First-principles data

* ordered Mg0.25Zn0.75Se (space group P-43m), point defect F_i, an ordered alloy: DD-RSH-CAM (remark: a lower state may be missing; this method missed its lab check) (+/-) thermodynamic transition level above the valence band edge 0.90 eV, (+/-) thermodynamic transition level below the conduction band edge 2.47 eV
* cleavage of the Al–As bond by HBr in water for the AlCl2(H2O)-AsH2 cluster model of AlAs, 3 further explicit waters, etchant at 1 mol/L, its parts already together, direct path with no adduct: B3LYP-D4/C-PCM (remark: this method missed its lab check; another path, with a much lower barrier, may be taken instead; the metal has fewer neighbors than in many solids, so may react far more easily than its film; the metal may hold too few waters; ωB97M-V's barriers on metals are below measured ones) ΔG at 25 °C from the lower to the upper of the two points defining the ωB97M-V barrier 39.5 kJ mol⁻¹
* amorphous Si3N4 with 4.3 NH2 and 4.3 NH per nm², etch step (*N)Si(OH)3 + H2O(g) + H2O(g) → *NH + H2O(g) + Si(OH)4(g) (H2O breaking the last Si-N back bond, with a second H2O as the proton's relay; once the site has reacted with 2 H2O), at the Si that starts bonded to O at 1.62, O at 1.64, O at 1.64 and N at 1.75 Å, whose 1.75 Å bond breaks, 1.16 nm² cell: HSE06-D3(BJ)//r2SCAN+rVV10 (remark: one patch of a glass that a learned potential made; one site of one small amorphous model; the surface is metastable, as it has a lower form) theoretical band gap of the thin slab before the reaction step, including surface states 4.82 eV, vacuum-aligned HOMO level of the starting slab -5.97 eV, LUMO level of the slab before the etch step (E_vac = 0) -1.15 eV
* amorphous Ga-Zn-O with Ga:Zn = 1:5, O atom (bonded to 1 Ga and 3 Zn at 1.86 to 2.30 Å), defect-free, quenched sample 7: LAK on r2SCAN geometries (remark: such values missed their lab check; a learned potential made the glass) electric quadrupole coupling constant C_Q of the O-17 nucleus -2.75 MHz
* gaseous AsF2Cl, name: chlorodifluoroarsine: binary-encounter-Bethe (BEB) theory on G0W0 levels//ωB97X-D3(BJ) (remark: not checked against measurements) electron energy at the peak of the ionisation cross section 87 eV
* gaseous IrO(acac)(cod), acac: acetylacetonate, cod: 1,5-cyclooctadiene: PBE0-D3(BJ)//ωB97X-D3(BJ) (remark: strong spin-orbit coupling is left out) energy of the singlet state with respect to the triplet state 46.7 kJ mol⁻¹
* the aqueous cleavage of the Ge-Ge bond of GeH2(OH)-GeH3 (a cluster model of germanium) by NH2O⁻, 3 further explicit waters, etchant at 1 mol/L, associative path: LC-ωPBE-D3(BJ)/SMD//B3LYP-D4 (remark: this method missed its lab check; ωB97M-V's barriers for Ge and SiGe are far above those from measured etch rates) largest free energy barrier at 25 °C measured from the reactants or any preceding minimum 86.7 kJ mol⁻¹, log₁₀(k_TST/s⁻¹) per bond (25 °C, [etchant] = 1 M) -2.4
* single interstitial Y atom in a-Ni55W45, relaxed from the largest voids, mean over sites: PBEsol on r2SCAN geometries (remark: not checked against measurements; a learned potential made the glass; other atoms move most in some hops) solution energy at the easiest hop's saddle against bulk Y 3.06 eV
* Ta (space group Im-3m), point defect Os_Ta: r²SCAN (remark: not checked against measurements) solution energy of Os relative to bulk Os -1.46 eV
* (0001)-oriented SiC (4H polytype) with one OH bonded to each uppermost silicon atom, band of the O-H stretch of hydrogen-bonded OH bonded to Si (the 3rd highest in wavenumber of 3 such; one mode per cell) at the reacting site after the step O-H* + Hf(NMe2)4 → O-Hf(NMe2)3* + HNMe2, 1.0 nm² cell: rev-vdW-DF2 (remark: an idealized termination; the product may have lower forms) harmonic frequency 2168 1/cm
* AlN, (Sc_Al + N_i) complex, charge +2, C1 but nearly Cs symmetry, local vibrational mode: the only one, mainly a stretch of N-N: HSE06 at r2SCAN's lattice harmonic vibrational frequency 1996 1/cm
* amorphous In-Zn-O with In:Zn = 2:1, In atom (bonded to 6 O at 2.07 to 2.46 Å), defect-free, quenched sample 6: r2SCAN with semicore states (remark: such values missed their lab check, which had only other elements; a learned potential made the glass) QCC C_Q for In-115 247 MHz
* bare rutile TiO2(110), ordered monolayer of the carboxylic acid C13H23F3O2 (R-COOH → RCOO* + H*, R = 12,12,12-trifluorododecyl, H* on a surface anion), 3.92 molecules per nm², 3 per cell: BEEF-vdW on rev-vdW-DF2 geometries (remark: this kind of calculation missed its lab check; sensitive to the slab's thickness; such changes were mostly too negative; not every molecule is bonded to the surface; protons moved, so the layer isn't quite the equation's product) work function shift ΔΦ on coating (vacuum-level step, excluding band bending) -0.54 eV
* gaseous SnH3F, name: fluorotrihydridotin: G0W0@ωB97X-D3(BJ)//ωB97X-D3(BJ) BE of occupied level 1 (levels counted from the highest, degeneracies grouped) 12.4 eV
* Si–Si bond-breaking reaction of NH4⁺/F⁻ with SiH2F-SiH3, a cluster model for silicon, in water, 3 further explicit waters, etchant at 1 mol/L, its parts already together, associative path: ωB97M-V/SMD//B3LYP-D4 (remark: this method missed its lab check) gas-phase electronic contribution to the activation free energy at 25 °C 135.6 kJ mol⁻¹, continuum solvation contribution to the Gibbs energy of activation at 25 °C -58.7 kJ mol⁻¹, ZPE contribution to ΔG‡ at 25 °C -8.4 kJ mol⁻¹, thermal enthalpy contribution to ΔG‡ at 25 °C 1.8 kJ mol⁻¹, contribution of the entropy of activation to ΔG‡ at 25 °C (−TΔS‡) -6.2 kJ mol⁻¹
* SiH3CH3 on the CO-modified Mo3Si(110) slab (silicon termination, initial CO surface density 3.0 per nm²), 1.35 nm² cell: rev-vdW-DF2 net Bader charge of the adsorbate -0.26 e, work function change upon adsorption, ΔΦ -0.25 eV, wavenumber of the stiffest harmonic adsorbate mode 3026 1/cm
* Cl/α-cristobalite SiO2(101) at a coverage of 4.9 nm⁻², etch step (*O)3SiCl + HF(g) + H2O(g) → (*O)2SiClF + *OH + H2O(g) (HF breaking the Si-O back bond, with H2O as the proton's relay), 1.63 nm² cell: HSE06-D3(BJ)//r2SCAN+rVV10 (remark: r2SCAN+rVV10 missed its lab check on barriers; a better way to the gas may need less) overall reaction barrier, taken as the greatest climb from any state to a later one on the energy profile including desorption 1.35 eV
* amorphous In-Zn-O with In:Zn = 1:2, O atom (neighbours Zn at 1.95 Å (which has 4 O), Zn at 2.04 Å (4 O), In at 2.13 Å (5 O), In at 2.39 Å (3 O); 3.52 Å from the defect) at an O vacancy holding one H (charge -1; as H on metal; the missing O was bonded to 2 In and 2 Zn; nearest metals Zn at 1.9 Å, In at 2.1 Å, Zn at 2.4 Å, In at 2.5 Å and Zn at 2.9 Å): LAK on r2SCAN geometries (remark: such values missed their lab check; a learned potential made the glass; it may ionize in a larger cell; metals trap two of the electrons, and in HSE06 such forms are almost never as stable as charge +1; includes a lasting rearrangement of the glass) electric quadrupole coupling constant C_Q of the O-17 nucleus -2.89 MHz, EFG asymmetry parameter η 0.36
* hydroxylated (001) face of monoclinic-phase HfO2 bearing 7.6 bridging OH groups per square nanometer, F atom (in F5Mo; bonded to Mo, and to Hf of the surface) of reacted MoF6 (split into F5MoO (with O from the slab, on Hf) and F (on Hf)), coverage 0.95 per nm²: r2SCAN+rVV10 (remark: other products may be lower) F–Mo bond length 2.15 Å, adsorbate–substrate bond distance d(F–Hf) 2.09 Å, height z (z = 0 at the top heavy atom of the adsorbate-free surface) 0.8 Å
* bare Ni(111) surface, ordered monolayer of the sulfonic acid C8H18O3S (R-SO3H → RSO3* + ½ H2, R = octyl), 3.85 molecules per nm², 1 per cell: rev-vdW-DF2 (remark: this kind of calculation missed its lab check; such changes were mostly too negative) work function shift ΔΦ on coating -0.40 eV
* a-InGaZnO (In:Ga:Zn = 5:1:6), O atom (bonded to 1 Ga and 3 Zn; 3.63 Å from the defect) at interstitial H (charge -1; as H on metal; nearest metals Zn at 1.6 Å, Zn at 1.7 Å, In at 3.1 Å, In at 3.4 Å and Zn at 3.4 Å): HSE06 on r2SCAN geometries (remark: such values missed their lab check; a learned potential made the glass; usually not the lowest form at this charge; includes a lasting rearrangement of the glass) electric quadrupole coupling constant C_Q of the O-17 nucleus -2.88 MHz
* bare buckled-dimer Si(100), p(2×2) cell, following iodine adsorption to 13.5 × 10¹⁴ cm⁻², removal of one surface atom as SiI3(g), 1.18 nm² cell: HSE06//r2SCAN+rVV10 (remark: not checked against measurements; a rebuilt layer, which a real surface needn't reach; an upper bound) ΔE_removal at the most favorable site found, with any ligands drawn from the surface 0.20 eV
* aqueous conversion of [Ca(C2H5O7P2)(H2O)6]⁻ (distorted capped trigonal prismatic, singlet, ligand bound by 1 phosphoryl O, protonated at alcohol O and phosphoryl O) to [Ca(C2H5O7P2)(H2O)5]⁻ (pentagonal bipyramidal, singlet, ligand bound by 2 phosphoryl O, protonated at alcohol O and phosphoryl O), balanced by liquid water; ligand, in any protonation state: 1-hydroxyethane-1,1-diphosphonate: PBE0-D3(BJ)/SMD//B3LYP-D4 with no outer waters (remark: not checked against measurements) change in standard Gibbs free energy at 25 °C -3.7 kJ mol⁻¹
* vacancy on the Ga site near the interface of HfO2 and GaN (0001), 3.5 Å into the GaN from interface 1, the Ga face, (0001), of GaN against HfO2, at a site bonded to 4 N: HISS (remark: one site in one model; a metastable level in HSE06; a broken-symmetry spin state; the same calculation in HSE06 missed its lab check) Fermi level position above the GaN VBM where the stable charge state changes between 0 and -1 1.51 eV
* shorted capacitor of wurtzite Al0.67Sc0.33N (0001) on Mo(110) and under W(110), 8 cation planes thick, ordered alloy with zigzag chains of the rarer cation, bcc Mo and bcc W strained to fit the film, abrupt single-domain model, polarized away from the top interface: RPBE on r2SCAN+rVV10 geometries (remark: not checked against measurements) E_z in the film (+z along the out-of-plane polarization) 2.5 MV/cm
* m-ZrO2, (Ga_Zr + Ta_Zr) complex, charge -1, spin 1/2, about C1 symmetry, nucleus: Ta with 7 O at 2.02 to 2.22 Å, part of the defect and with the most spin: r2SCAN on HSE06 geometries (remark: transition-metal guests' couplings missed their lab check; the orbital term is left out, and may be large; the isotropic part lacks core polarization; in a test radical the isotropic part was over 25% off the all-electron value) ¹⁸¹Ta anisotropic hyperfine parameter b (A∥ = a + 2b) 58.3 MHz
* N2H4* dissociation to 2 NH2* on Mo(110) pre-covered with 6.2 I atoms/nm², 1.12 nm² cell: harmonic transition-state theory on rev-vdW-DF2 (remark: this method missed its lab check on clean surfaces' barriers; any barrier to entering the layer is left out; only an estimate, as no saddle converged) log10 of the reactive sticking coefficient at 300 °C, neglecting site blocking by the layer -0.2
* ZrC (space group Fm-3m), osmium diffusion by exchange with a vacancy, on Zr's site, paired with a vacancy of Zr: PBEsol on r2SCAN geometries (remark: not checked against measurements) binding energy of the solute–vacancy pair (positive values mean binding) 2.56 eV
* N out-diffusion at the Cu(110) surface, 1.8 N atoms/nm², from its most stable site 2.15 to 4.3 Å deep to that up to 2.15 Å deep: rev-vdW-DF2 + harmonic transition-state theory (remark: this method missed its lab check; a whole plane shifted sideways, so it may depend on the slab's size) log₁₀ k (T = 200 °C, k in s⁻¹) 6.0, log₁₀ k (T = 300 °C, k in s⁻¹) 7.3, log₁₀ k (T = 400 °C, k in s⁻¹) 8.2
* a-InGaZnO4 model prepared by cooling at 3 K/ps, O atom (bonded to 2 In and 1 Ga at 1.93 to 2.20 Å), defect-free, quenched sample 6: r2SCAN with semicore states (remark: such values missed their lab check; a learned potential made the glass) electric quadrupole coupling constant C_Q of the O-17 nucleus 3.83 MHz
* one Na adatom on 6% biaxially tensile-strained free-standing monolayer 1H-MoS2 with two S vacancies, one on each face, as near as they can be, at the transition state for passing through: r2SCAN+rVV10 (remark: the highest hop lies on one face, not in the crossing) energy penalty for distorting the sheet 1.15 eV
* Al3Ti (space group I4/mmm), free-standing [110] nanowire (d = 0.94 nm), D022 structure, 24 atoms per repeat, as Al18Ti6: PBEsol on rescaled r2SCAN geometries maximum magnetic moment per atomic site 1.04 μB, minimum atomic magnetic moment m_min (negative when opposite to the largest moment) 0.00 μB, signed sum of atomic magnetic moments in the 24-atom cell 3.07 μB